Computed values

r2SCAN predicts that a (100)-oriented surface of tetragonal ordered In₀.₈Al₀.₂As (space group I-4, tetragonal) (19.0 Å film) has an ionization potential of 4.85 eV. LDA gives a (111)-oriented surface of cubic Ca₂RuH₆ (space group Fm-3m, cubic) (12.3 Å film) (remark: doubtful: it includes the strain energy of another functional's geometry) a surface formation energy of 0.72 J/m². r2SCAN+D3(BJ) gives hexagonal ordered InTe₀.₅Se₀.₅ (space group P6₃mc, hexagonal) an electron band mass of 0.10 m_e. PBEsol+DMFT gives the (110) surface of Ag2MnCr2S6 (space group C2/m) (10.1 Å film) a max. long-lived d moment (PM state) of 3.294 Bohr magnetons and a largest equal-time local magnetic moment of any d shell of 3.502 Bohr magnetons. HLE17 predicts that tetragonal CoPt₂Cu (space group P4/mmm, tetragonal) has an electronic DOS in a window of about ±0.2 eV centered on the Fermi energy of 0.614 states/eV per atom, a Fermi velocity averaged over the Fermi surface of 5.267 10⁵ m/s, a spin polarization around the Fermi energy of -50.87 % and a largest single-site spin moment (m_max) of 2.104 Bohr magnetons. HSEsol predicts that the (11-20) surface of TiHf2NbC4 (space group R3m) (4.8 Å film) has a theoretical energy band gap of 0.00 eV. TM predicts that Al_Sc⁰ in tetragonal ScTiAl₆ (space group P4/mmm, tetragonal) (32-atom cell) has an electronic DOS in a window of about ±0.4 eV centered on the Fermi energy of 0.437 states/eV per atom. r2SCAN gives V_Ba⁰ (site 1 of 2) in trigonal LiBa₃Ta₂O₉ (space group P-3m1, trigonal) (30-atom cell) an electronic DOS in a window of about ±0.4 eV centered on the Fermi energy of 0.776 states/eV per atom.